Calculated properties

| Compound | Symmetry | System | Method | Remark | Result |
|---|---|---|---|---|---|
| monoclinic HfO2 | P21/c | In on Hf's site next to Sc on Hf's site, charge -1, spin 1/2, about C1 symmetry, nucleus: In with 7 O at 2.10 to 2.40 Å, part of the defect, 2.4 Å from the atom with the most spin | DD-PBE0 on HSE06 geometries | a lower, rearranged state exists | quadrupolar coupling constant C_Q of ¹¹⁵In 154 MHz; spin-up minus spin-down electron count in the atom's Voronoi cell 0.002 electrons |
| bixbyite In2O3 | Ia-3 | Mg on In's site next to Ti on In's site, charge +1, spin 1/2, on the In site with 6 O at a mean 2.18 Å and the In site with 6 O at a mean 2.19 Å, about C1 symmetry, nucleus: In with 6 O at 2.12 to 2.36 Å, 2.36 Å from the atom with the most spin | r2SCAN on HSE06 geometries | a lower, rearranged state exists | quadrupolar coupling constant C_Q of ¹¹⁵In 233 MHz; spin-up minus spin-down electron count in the atom's Voronoi cell -0.003 electrons |
| wurtzite GaN | P63mc | Fe on Ga's site next to In on Ga's site, charge 0, spin 5/2, about Cs symmetry, nucleus: In with 4 N at 2.10 to 2.11 Å, part of the defect, 3.21 Å from the atom with the most spin | PBEsol on HSE06 geometries | - | quadrupolar coupling constant C_Q of ¹¹⁵In 30.5 MHz; spin-up minus spin-down electron count in the atom's Voronoi cell 0.014 electrons |
| InGaZnO4 | P2/m | W on In's site next to a vacancy of In, Ga and Zn ordered in rows, charge -1, spin 1/2, on the In site with 6 O at a mean 2.19 Å and the In site with 6 O at a mean 2.19 Å, about C1 symmetry, nucleus: In with 6 O at 2.09 to 2.25 Å, 3.27 Å from the atom with the most spin | HSE06 | sensitive to the k-mesh | quadrupolar coupling constant C_Q of ¹¹⁵In 172 MHz; asymmetry parameter η 0.78; spin-up minus spin-down electron count in the atom's Voronoi cell 0.022 electrons; s-projected spin magnetization within the atom's PAW sphere 0.019 electrons; p-orbital spin population in the atom's PAW sphere 0.007 electrons; atomic d spin population ρ_d (PAW sphere) 0.001 electrons |
| tetragonal rutile SnO₂ | - | nitrogen substitutional on oxygen paired with an indium substitutional on tin (N_O–In_Sn), charge +3, spin 1/2, about C1 symmetry, nucleus: In with 4 O at 1.97 to 2.23 Å and 1 N at 2.29 Å, part of the defect, 2.29 Å from the atom with the most spin | DD-PBE0 on HSE06 geometries | - | quadrupolar coupling constant C_Q of ¹¹⁵In 320 MHz; spin-up minus spin-down electron count in the atom's Voronoi cell 0.019 electrons |